Computed values

gas-phase dissociative ionization e⁻ + HfCl4(SMe2) → HfCl3(SMe2)⁺ + Cl + 2 e⁻ | ωB97M-V//ωB97X-D3(BJ) (remark: not checked against measurements) | thermochemical threshold energy at 0 K: 10.90 eV
gaseous AlF3(NHMe2), name: (dimethylamine)trifluoroaluminium | binary-encounter-Bethe (BEB) theory on Hartree-Fock orbitals with an ωB97M-V threshold (remark: not checked against measurements) | electron-impact ionization rate coefficient (Maxwellian electrons, kT = 2 eV): 4.3e-17 m³/s | electron-impact ionization rate coefficient (Maxwellian electrons, kT = 3 eV): 6.4e-16 m³/s | electron-impact ionization rate coefficient (Maxwellian electrons, kT = 5 eV): 6.9e-15 m³/s | electron-impact ionization rate coefficient (Maxwellian electrons, kT = 10 eV): 5.3e-14 m³/s
product complex of the gas-phase reaction HfCpCl3 + SiH(OSiH3)3 → Hf(Si(OSiH3)3)Cl3 + CpH, singlet; second reactant: a molecular model of a hydride; surface modeled: silica | ωB97M-V//ωB97X-D3(BJ) (remark: not checked against measurements) | enthalpy at 298 K relative to the separated reactants: 176.4 kJ/mol
acid-mediated hydrolysis of the silicon–bromine bond by aqueous H₃O⁺ on a halogen-etched silicon surface modeled as a SiH(SiH₃)₂–Br cluster, 3 additional explicit water molecules, 1 M etchant, associative mechanism | ωB97M-V/SMD//B3LYP-D4 (remark: this method missed its lab check; the change with temperature is unreliable; probably too high, as the hydronium must stay beside the bond) | Gibbs energy barrier at 80 °C (largest rise from the reactants or any minimum reached first): 69.1 kJ/mol | log10 of the Eyring rate per bond in s⁻¹ (80 °C, 1 mol/L of etchant): 2.6 | Gibbs energy barrier at 160 °C (largest rise from the reactants or any minimum reached first): 86.1 kJ/mol | log10 of the Eyring rate per bond in s⁻¹ (160 °C, 1 mol/L of etchant): 2.6
gas-phase dissociative electron attachment e⁻ + TeH(iPr) → TeH⁻ + iPr | PBE0-D3(BJ)//ωB97X-D3(BJ) (remark: not checked against measurements) | thermochemical threshold energy at 0 K: 0.01 eV
amorphous TiO2 with 4.1 OH per nm², reaction O-H* + Ru(tmm)(CO)3 → O-Ru(CO)3(tmm·H)* (Ru(tmm)(CO)3 = tricarbonyl(trimethylenemethane)ruthenium) at a full inhibitor layer of bis(dimethylamino)dimethylsilane (bound by SiMe2(NMe2)2 + H* → SiC4H12N* + C2H7N; 2.0 per nm²), 1.46 nm² cell | r2SCAN+rVV10 (remark: not checked against measurements; one patch of a glass that a learned potential made) | reaction energy (from the separated reactants to the adsorbed products): -0.31 eV
amorphous In-Ga oxide (In:Ga = 1:1), O atom (bonded to 2 In and 2 Ga at 1.86 to 2.31 Å), defect-free, quenched sample 2 | HSE06 on r2SCAN geometries (remark: such values missed their lab check; a learned potential made the glass) | quadrupole coupling C_Q of ¹⁷O: 2.79 MHz
monoclinic HfO2 [P21/c], interstitial Ru, charge 0 | DFT-r2SCAN (remark: such values missed their lab check, which had only other elements; the frozen core may make Hf's shifts 10 to 20% too large) | initial-state Hf 4f binding-energy shift from the perfect crystal (one atom 4.8 Å from the defect's centre): -0.18 eV
model Ru native oxide: disordered RuO₂ overlayer on Ru(0001), 3.8 OH per nm², reaction HfCl4 → HfCl3* + Cl* at a full inhibitor layer of aniline (bound by aniline + OH* → C6H6N* + H2O; 3.8 per nm²), less one molecule per cell,, in-plane cell area 1.57 nm², pressure of the gas 10 Pa | transition-state theory on r2SCAN+rVV10 (remark: not checked against measurements; an upper limit; one patch of a glass that a learned potential made; with estimated vibrations) | log10 of the reaction probability per collision (250 °C): 0.0
NH₃ adsorbed on a (111) iridium surface already carrying 1.9 ethylcyclopentadienyl ligands per square nanometer, slab cell with a surface area of 1.61 nm² | RPBE//rev-vdW-DF2 (remark: the same calculation in rev-vdW-DF2 missed its lab check on clean surfaces; the clean surface's cell may differ in width) | change in adsorption energy from the clean surface (positive if weaker): 0.46 eV
transition state of the gas-phase ligand exchange Cu(Me-amd) + Si2H6 → CuH + CH3NC(CH3)N(CH3)SiH2SiH3, singlet path; Me-amd: N,N'-dimethylacetamidinate | ωB97X-D3(BJ) | Cu-N distance (breaking bond): 1.93 Å | Cu-N Mayer bond order (breaking bond): 0.56 | Si-H distance (breaking bond): 1.59 Å | Si-H Mayer bond order (breaking bond): 0.68 | Cu-H distance (forming bond): 1.80 Å | Cu-H Mayer bond order (forming bond): 0.28
non-crystalline In–Ga–Zn oxide with [In]:[Ga]:[Zn] = 5:1:3, O vacancy (charge +1; the missing O was bonded to 3 In and 1 Zn; nearest metals Zn at 1.8 Å, In at 2.2 Å, In at 2.3 Å, In at 2.5 Å and In at 3.6 Å) | HSE06 on r2SCAN geometries (remark: not checked against measurements; a learned potential made the glass; it may ionize in a larger cell; this form is never the stable one in HSE06) | standard deviation of the whole ESR pattern from In, Ga and H hyperfine splittings: 73.2 mT | standard deviation of the whole ESR pattern from In, Ga and H hyperfine splittings (without the nucleus that adds most): 22.0 mT | participation ratio of the spin (as a share of a cell of about 170 atoms): 0.065
InGaZnO₄ (indium gallium zinc oxide) [P2/m], Ga–N complex (Ga_Zn–N_O), ordered cation sublattice, most stable configuration taken separately for each charge state | DFT-HSE06 (remark: the supercell may bias an open shell's anisotropy; not checked against measurements) | change in formation energy at a hydrostatic volume change of -1.5% (charge +1, Fermi level at the valence band top): 46 meV | change in formation energy at a hydrostatic volume change of +1.5% (charge +1, Fermi level at the valence band top): -46 meV | change in formation energy at -2% biaxial strain in the (001) plane (charge +1, Fermi level at the valence band top): -190 meV | change in formation energy at +2% biaxial strain in the (001) plane (charge +1, Fermi level at the valence band top): 183 meV | change in formation energy at -1% strain under uniaxial stress along [100] (charge +1, Fermi level at the valence band top): -29 meV | change in formation energy at +1% strain under uniaxial stress along [100] (charge +1, Fermi level at the valence band top): 29 meV
gas-phase reaction Sn(OEt)4 + NH3 → Sn(NH2)(OEt)3 + EtOH | PBE0-D3(BJ) | magnitude of the transition state's imaginary frequency: 1102 cm-1 | N-H distance in the transition state (breaking bond): 1.273 Å | Sn-O distance in the transition state (breaking bond): 2.197 Å | O-H distance in the transition state (forming bond): 1.224 Å | Sn-N distance in the transition state (forming bond): 2.145 Å
Co–Cd pair (neutral atoms, isolated), energetically lowest electronic state obtained | scalar-relativistic r2SCAN | energy of the next electron configuration found above the lowest (0.4 Å apart): 0.40 eV | energy of the next electron configuration found above the lowest (0.45 Å apart): 0.09 eV | energy of the next electron configuration found above the lowest (0.9 Å apart): 0.55 eV | energy of the next electron configuration found above the lowest (1 Å apart): 0.14 eV | energy of the next electron configuration found above the lowest (1.1 Å apart): 0.06 eV | energy of the next electron configuration found above the lowest (1.2 Å apart): 0.31 eV
S adatom on clean NiAl(110), adsorbate density 1.08 nm^-2 | r2SCAN+rVV10 | shortest bond from adsorbate S to surface Al: 2.43 Å | shortest bond from adsorbate S to surface Ni: 2.25 Å
the reaction Rh(acac)(cod)* → Rh(cyclo[CH2CH2CHCHCH2CHCHCH])(acac)* + H* on Rh(111) precovered with 5.7 NH per nm², 1.57 nm² cell, acac: acetylacetonate, cod: 1,5-cyclooctadiene | rev-vdW-DF2 | C-H distance in the transition state (breaking bond): 1.57 Å | magnitude of the transition state's imaginary frequency (rigid slab): 829 cm-1 | net Bader charge on the adsorbate in the transition state: -0.64 e | zero-point correction to the forward barrier: -0.27 eV
amorphous Ga-Zn oxide (Ga:Zn = 2:1), Zn atom (bonded to 4 O at 1.84 to 2.05 Å), defect-free, quenched sample 2 | r2SCAN with semicore states (remark: such values missed their lab check; a learned potential made the glass) | quadrupole coupling C_Q of ⁶⁷Zn: 32.4 MHz
hydroxylated α-Al₂O₃(0001) surface with 15.3 bridging OH groups per nm², surface O atom (bonded to H and 2 Al, and to Hf of the adsorbate; donating 2 H bonds to O; 0.2 Å above the adsorbate-free surface's top heavy atom) beside intact adsorbed Hf(OiPr)4, 0.73 nm⁻² coverage | PBEsol ΔSCF on r2SCAN+rVV10 geometries (remark: its lab check passed, but had no case like this) | core-level O 1s binding energy (from the vacuum level of the adsorbate-free surface, calibrated to one measured line): 535.96 eV | core-level O 1s binding-energy shift (relative to the substrate's own line): 1.62 eV
Cu atom dissolved interstitially in amorphous HfO₂, charge state 0, averaged over cells | PBEsol on r2SCAN geometries (remark: not checked against measurements; a learned potential made the glass; charge or spin leaves the guest in some cells; a lower path may be missing; a saddle is unconfirmed; an electronic state is unsure) | barrier to migrate 10 Å from its lowest site: 1.72 eV
antipolar ZrO₂ (orthorhombic, Pbca, No. 61) with an overall Si cation-site occupancy of 6.25% and dopants filling consecutive cation planes in sequence parallel to the polar phase's ac plane, no external stress, supercell composition Zr₃₀Si₂O₆₄ | HSE06 on r2SCAN+rVV10 geometries (remark: not checked against measurements) | energy relative to the polar Pca21 phase: 21.9 meV per formula unit
polar o-HfO₂ with 6.25% of the cations replaced by Sr and 3.12% of the O sites left vacant as compensation, single-domain (111) epitaxial film at +2% in-plane biaxial strain, single Hf₃₀Sr₂O₆₂ SQS, 1 ∥ long axis, 3 ∥ polarization defined relative to the fluorite phase | DFT-r2SCAN (remark: not checked against measurements; the polar phase is strongly distorted) | elastic constant C11: 257 GPa | elastic constant C22: 352 GPa | elastic constant C33: 365 GPa | elastic constant C23: 101 GPa | elastic constant C13: 68 GPa | elastic constant C12: 84 GPa
Cu [Fm-3m], Al-Ru pair (Al on Cu's site and Ru on Cu's site), 108-site supercell, 4.41 Å apart, on lattice sites 4.37 Å apart, sharing 2 host neighbours | RPBE on rescaled r2SCAN geometries (remark: the same calculation in r2SCAN missed its lab check on indium's pairs in Cu and Ag) | binding energy (positive if they attract): 0.072 eV
YAG (Y3Al5O12) [Ia-3d], Mo on Al's site, on the 16a site with 6 O neighbours at a mean 1.92 Å | DD-RSH-CAM (remark: this charge state isn't settled) | distance from the Mo atom to its nearest neighbour, O (charge +3): 1.88 Å | displacement of the Mo atom from the lattice site (charge +3): 0.00 Å | distance from the Mo atom to its nearest neighbour, O (charge +2): 1.93 Å | displacement of the Mo atom from the lattice site (charge +2): 0.00 Å | distance from the Mo atom to its nearest neighbour, O (charge +1): 1.99 Å | displacement of the Mo atom from the lattice site (charge +1): 0.00 Å
Cl-passivated Si(100)-2×1 with each dimer atom bonded to one Cl, inhibitor layer of aniline (bound by aniline + Cl* → C6H6N* + HCl), in-plane cell area 1.18 nm² | rev-vdW-DF2//r2SCAN+rVV10 (remark: r2SCAN+rVV10 missed its lab check on layers' densities and losses; this layer may not form) | reaction energy per added molecule (from 0 to 0.8 per nm²): 0.34 eV | reaction energy per added molecule (from 0.8 to 1.7 per nm²): 0.19 eV | reaction energy per added molecule (from 1.7 to 2.5 per nm²): 0.14 eV | reaction energy per added molecule (from 2.5 to 3.4 per nm²): -0.02 eV | reaction energy per added molecule (from 3.4 to 4.2 per nm²): 1.16 eV
LuCd₃ [Cmcm], at the r2SCAN equilibrium geometry, lattice constants ordered c < a < b | HSE06 + Boltzmann transport with a constant mean free path (remark: the same calculation in r2SCAN missed its lab check; the mean Hall coefficient's sign depends on the scattering that is assumed) | ordinary weak-field Hall coefficient at 295 K (negative if electron-like) (field along a): -0.817 ×10⁻¹⁰ m³/C | ordinary weak-field Hall coefficient at 295 K (negative if electron-like) (field along b): 0.295 ×10⁻¹⁰ m³/C | ordinary weak-field Hall coefficient at 295 K (negative if electron-like) (field along c): 0.119 ×10⁻¹⁰ m³/C | ordinary weak-field Hall coefficient at 295 K (negative if electron-like) (averaged over directions): -0.134 ×10⁻¹⁰ m³/C
gas-phase reaction Zr(N(CH3)2)3Cp → Zr(CH3NCH2)(N(CH3)2)Cp + HN(CH3)2 | rev-vdW-DF2//PBE0-D3(BJ) (remark: the same calculation in ωB97M-V missed its lab check on main-group barriers; the saddle lies below the separated products) | activation enthalpy at 298 K (one step): 109.2 kJ/mol
LiNi2Sn [Fm-3m], r2SCAN structure | HSE06 + Boltzmann transport with a constant relaxation time (remark: the same calculation in r2SCAN missed its lab check on Hall coefficients for a constant mean free path; the lattice has imaginary phonons at 295 K in one or more functionals) | ordinary weak-field Hall coefficient at 295 K (negative if electron-like): 0.307 ×10⁻¹⁰ m³/C
non-crystalline In–Ga–Zn oxide with [In]:[Ga]:[Zn] = 1:1:2, Zn atom (bonded to 4 O; 3.13 Å from the defect) at an O vacancy (charge +2; the missing O was bonded to 2 In and 2 Zn; nearest metals Zn at 1.7 Å, In at 2.6 Å, Ga at 3.0 Å, Zn at 3.1 Å and Zn at 3.2 Å) | DFT-r2SCAN (remark: not checked against measurements; a learned potential made the glass; includes a lasting rearrangement of the glass; without the cell's charged background, about 0.2 eV higher per unit of positive charge; with the core hole its sign may differ) | initial-state Zn 1s binding-energy shift (relative to its element's mean in the defect-free film): 0.15 eV | initial-state Zn 1s binding-energy shift (relative to the same atom without the defect): -0.04 eV
non-crystalline In–Ga–Zn oxide with [In]:[Ga]:[Zn] = 3:1:1, O atom (bonded to 4 In at 2.18 to 2.29 Å), defect-free quenched configuration #1 | r2SCAN with semicore states (remark: such values missed their lab check; a learned potential made the glass; the sign means little, as η is near 1) | quadrupole coupling C_Q of ¹⁷O: -2.40 MHz
acid hydrolysis of the Si-N bond in the silicon oxynitride cluster model Si(OSiH₃)(NH₂)₂-NHSiH₃ by aqueous H₃O⁺, 3 additional explicit water molecules, 1 M etchant, associative mechanism | r2SCAN-D4/SMD//B3LYP-D4 (remark: this method missed its lab check) | Gibbs energy of the fourth intermediate relative to the separated reactants (adduct, 25 °C): -36.1 kJ/mol | Gibbs energy of the fifth transition state relative to the separated reactants (3 H transfers, 25 °C): -26.4 kJ/mol | Gibbs energy of the fifth intermediate relative to the separated reactants (adduct, 25 °C): -74.3 kJ/mol | Gibbs energy of the sixth transition state relative to the separated reactants (Si-N breaks, 25 °C): -55.9 kJ/mol | Gibbs energy of the product complex relative to the separated reactants (25 °C): -102.0 kJ/mol
a regular Al-O bond near the interface of amorphous HfO2 on amorphous Al2O3, 1.3 Å into the amorphous Al2O3 from interface 1, total charge 0, reaction: Al-O + H2 → Al-H + H-O | r2SCAN+rVV10 + transition-state theory with a kT/h prefactor (remark: one path at one site in one model; the bonds that change differ from those named; not checked against measurements) | log10 of the zero-point-corrected forward rate per second (at 125 °C): -3.7 | log10 of the zero-point-corrected forward rate per second (at 400 °C): 3.3 | log10 of the zero-point-corrected reverse rate per second (at 125 °C): 9.8 | log10 of the zero-point-corrected reverse rate per second (at 400 °C): 11.3